DFT results

Q: What does PET-OMat-S (machine-learned potential) give for tetragonal TiNiGe [P4/nmm]?
A: The lowest optical-branch frequency at the BZ center (negative for an imaginary mode) is 114.7 1/cm.

Task: estimate the PET-OMAD-S (machine-learned potential) result for orthorhombic In₄AlP₄As [Imm2] (-1.5% biaxial strain in the (010) plane).
Answer: lowest optical-branch frequency at the BZ center (negative for an imaginary mode) 48.18 1/cm